Simulation summary

Pt5ScSi (P4/mmm) by r2SCAN → Drude plasma frequency in the a direction 4.8 eV, plasma frequency ωp along c 3.8 eV
Zn3Pt (I4/mmm) by r2SCAN → median phonon energy weighted by contribution to the resistivity at 77 K 8.8 meV
Co2Sr3O5Cl2 (Imm2) by r2SCAN+U → per-axis rms displacement of Sr atoms from equilibrium at 298 K 0.092 Å, per-axis rms displacement of Co atoms from equilibrium at 298 K 0.078 Å, per-axis rms displacement of O atoms from equilibrium at 298 K 0.099 Å, per-axis rms displacement of Cl atoms from equilibrium at 298 K 0.104 Å
olivine-type ErNaGeO4, at 600 K by r2SCAN → 50% thermal conductivity accumulation frequency 53 1/cm, 90% thermal conductivity accumulation frequency 153 1/cm